Calculated properties

crystal & case & functional & remark & result \\
\hline
HfI$_{4}$ on Ru(0001) precovered with 0.25 ML O in hcp sites, (2×2) cell & coverage 0.99 per nm², intact & r2SCAN+rVV10 & partly dissociated, with a bond stretched by over 18%; a bond of the surface opens & adsorbate charge state from Bader charge analysis (net charge, electron gain negative) 0.61 e; change in surface work function due to the adsorbate -0.21 eV \\
Mo(110) with adsorbed CH$_{2}$CCCCH & - & rev-vdW-DF2 & - & sum of net atomic Bader charges over the adsorbate -2.00 e; work function change upon adsorption at one adsorbate per 1.12 nm² -0.26 eV; wavenumber of the stiffest harmonic adsorbate mode 3067 cm-1 \\
Ti(NMe2)4 adsorbed on Si(100)-(2×1), with one OH and one H on each dimer, and every OH on the same side of the row & coverage 0.85 per nm², intact & r2SCAN+rVV10 & - & adsorbate charge state from Bader charge analysis (net charge, electron gain negative) 0.11 e; adsorption-induced vacuum level shift -0.77 eV \\
pyrrole adsorbed on hydroxylated anatase TiO2(001), with 4.7 terminal OH per nm² & coverage 0.78 per nm², intact & r2SCAN+rVV10 & the real surface's reconstruction is left out & adsorbate charge state from Bader charge analysis (net charge, electron gain negative) 0.14 e; adsorption-induced vacuum level shift -0.37 eV \\